According to PBEsol, Nb3TaO8 (C222) (at 16 GPa) has a volume per atom of 10.8 A^3/atom.